Calculations on Cu1 Ga4 In1 Te8 in P4̄2m with r²SCAN+rVV10 yield an unsigned quadrupole coupling constant (QCC) of In of 16.2 MHz, a highest-frequency In NQR line of 2.69 MHz, a Vzz at the Ga nucleus of -3.67 ×10²¹ V/m², a Ga quadrupolar asymmetry parameter ηQ of 0.69, an unsigned quadrupole coupling constant (QCC) of Ga of 15.2 MHz and a highest-frequency Ga NQR line of 8.16 MHz.

Calculations on Cl6 Cu1 K1 Sn1 in P3̄1c with r²SCAN+rVV10 yield an unsigned quadrupole coupling constant (QCC) of Cu of 5.16 MHz, a highest-frequency Cu NQR line of 2.58 MHz, a Vzz at the Sn nucleus of 0.134 ×10²¹ V/m², a Sn quadrupolar asymmetry parameter ηQ of 0.00, a Vzz at the Cl nucleus of 15.8 ×10²¹ V/m² and a Cl quadrupolar asymmetry parameter ηQ of 0.43.